{"compound": "Zn₃MgSe₃Te", "space_group": "R3m, rhombohedral", "system": "Cu_{Zn} (site 3 of 3), 1 in every 12 substituted", "method": "DD-RSH-CAM", "remark": "doubtful: a missing or small moment may come from starting with too little spin, or none", "calculated widest gap near the Fermi level [eV]": 1.405, "net spin moment of the cell [μB]": 0.000, "largest spin moment on one atom [μB]": 0.000}